First-principles data

regular C-C bond with added H and OH near the interface of SiO2 on the polar faces of 4H-SiC (model 4), 1.1 Å inside 4H-SiC from interface 1, SiO2/4H-SiC on the (0001) Si face by r2SCAN (remark: one site in one model; a lower structure may be missing; the defect moves or rebonds away from this site; a nearby site is lower; a lower state of another sort isn't counted; not checked against measurements) => binding energy (positive if bound) relative to a free H atom and a free OH radical (Fermi level at the VBM of 4H-SiC) 4.39 eV